AsKZn [#187], at 300 K
functional: r2SCAN+rVV10
frequency below which heat is carried in 100 nm grains (50%): 76 cm-1
frequency below which heat is carried in 100 nm grains (90%): 158 cm-1